Computed values

At the SCAN+rVV10 level, Tl<sub>2</sub>CuAgS<sub>2</sub> [P-4m2] (remark: doubtful: it includes the strain energy of another functional's geometry) shows a mixing enthalpy with respect to P4/nmm TlCuS and P4/nmm TlAgS of 47.30 meV per atom.
According to hybrid DFT (HSE06), Tl<sub>4</sub>Cu<sub>3</sub>AgS<sub>4</sub> [I-42m] (remark: doubtful: it includes the strain energy of another functional's geometry) has a mixing enthalpy with respect to P4/nmm TlCuS and P4/nmm TlAgS of 16.62 meV per atom.